DFT-PBE run on Cu3Sn in P63/mmc, (0001) surface, 4.3 Å film (remark: doubtful: it includes the strain energy of another functional's geometry) finished: surface energy γ = 1.00 J m-2
DFT-r2SCAN run on Na4ZnCdS4 in I222, (001) surface, 16.3 Å film finished: surface energy γ = 0.35 J m-2
DFT-r2SCAN run on MgZnO2 in P3m1, (11-20) face, slab thickness = 9.8 Å (remark: doubtful: it includes the strain energy of another functional's geometry) finished: surface energy γ = 1.36 J m-2
rigid-ion Morse (force field) run on Fe2O3 in R-3c, (0001) face, slab thickness = 6.6 Å finished: surface energy γ = 3.59 J m-2; vs measured: Fe2O3 (haematite, R-3c): mean surface energy = 1.357 J/m² (surface free energy in vacuo)
revPBE run on palladosilicide (Pd2Si), (10-10) face, slab thickness = 5.6 Å (remark: doubtful: it includes the strain energy of another functional's geometry) finished: surface energy γ = 1.38 J m-2
rSCAN run on face-centered cubic Au, (001) face, slab thickness = 4.1 Å (remark: doubtful: it includes the strain energy of another functional's geometry) finished: surface energy γ = 1.03 J m-2; vs measured: Au (fcc, Fm-3m): mean surface energy = 1.4 J/m²
RPBE run on CoNiAl2 in P4/mmm, (110) surface, 4.0 Å film (remark: doubtful: it includes the strain energy of another functional's geometry) finished: surface energy γ = 1.71 J m-2
DFT-PBE run on ScAlN2 in P4/mmm, (110) surface, 8.7 Å film finished: surface energy γ = 0.96 J m-2
DFT-PBEsol run on ZrTiS4 in P2_1/m, (010) face, slab thickness = 5.6 Å (remark: doubtful: it includes the strain energy of another functional's geometry) finished: surface energy γ = 0.94 J m-2
CHGNet 0.3.0 (machine-learned potential) run on AlInN2 in R3m, (11-20) face, slab thickness = 8.2 Å finished: surface energy γ = 0.83 J m-2
DFT-PBEsol run on corundum-type In2O3 in R-3c, (0001) face, slab thickness = 4.9 Å finished: surface energy γ = 1.32 J m-2
r2SCAN+D4 run on wurtzite CdTe in P6_3mc, (10-10) face, slab thickness = 4.0 Å finished: surface energy γ = 0.29 J m-2
PET-OMat-S+D3(BJ) (machine-learned potential) run on In2AlP2As in Imm2, (100) face, slab thickness = 4.2 Å finished: surface energy γ = 0.72 J m-2
DFT (LDA) run on LaSbTe in P4/nmm, (101) face, slab thickness = 7.9 Å (remark: doubtful: it includes the strain energy of another functional's geometry) finished: surface energy γ = 0.78 J m-2
rev-vdW-DF2 run on Y2Pd2Pb in P4/mbm, (100) surface, 3.9 Å film (remark: doubtful: it includes the strain energy of another functional's geometry) finished: surface energy γ = 1.37 J m-2
PET-OMAD-S (machine-learned potential) run on NaZnSb in P4/nmm, (100) face, slab thickness = 4.5 Å finished: surface energy γ = 0.39 J m-2